Formula	Space group	System	Method	Ionization potential (IP) [eV]
(102)-oriented chalcopyrite Ga2AsP surface	-	outermost layer Ga2AsP, subsurface Ga2AsP, from the bulk band edges	HSE06	5.51
montroydite (HgO)	Pnma	(010) surface, ending in HgO over HgO, from the bulk band edges	r2SCAN+rVV10	5.78
SnIrS	P21/c	(100) surface, ending in S over Ir, from the bulk band edges	HSE06	5.19
(110)-oriented C1 Na2 O3 surface	C2/m	outermost layer a half layer of Na, subsurface O, from the bulk band edges	HSE06	5.35
(01-1)-oriented Bi1 Br4 Te2 surface	P-1	outermost layer 2 Br, subsurface TeBr2, from the bulk band edges	r2SCAN+rVV10	6.82
(001)-oriented Ba2 In2 O6 Sr1 surface	I4/mmm	outermost layer O, subsurface Ba, from the bulk band edges	HSE06	4.71
Bi2NiMnO6	P21/c	(001) surface, ending in BiO over O, from the bulk band edges	HSE06	5.46
(001)-oriented Ir2 S3 surface	Pbcn	outermost layer a half layer of S, subsurface S and Ir, from the bulk band edges	r2SCAN	6.03
(110)-oriented wurtz-stannite Ag2CdSiS4 surface	-	outermost layer Cd, subsurface S, from the bulk band edges	r2SCAN	5.57
(01-1)-oriented As2 F12 Pd1 surface	P-1	outermost layer F, subsurface F and F, from the bulk band edges	HSE06	11.37
(110)-oriented As1 Be1 P1 Si1 surface	Cc	outermost layer a half layer of As, subsurface Be, from the bulk band edges	HSE06	5.31
As2O5	P41212	(101) surface, ending in As over O and O, from the bulk band edges	r2SCAN	8.45
(11-20)-oriented Al1 As1 Se1 Zn1 surface	R3m	outermost layer Al1 As1 Se1 Zn1, subsurface Al1 As1 Se1 Zn1, from the bulk band edges	r2SCAN	5.71
(10-11)-oriented 3R-CuRhO2 surface	-	outermost layer a half layer of Cu, subsurface O, from the bulk band edges	r2SCAN	5.79
(130)-oriented Ba1 Cu1 S2 Sc1 Se1 surface	Cmcm	outermost layer Cu, subsurface Ba, from the bulk band edges	HSE06	4.21
(100)-oriented Cs3 S3 Sb1 surface	P213	outermost layer S, subsurface 2 Cs, from the bulk band edges	HSE06	4.22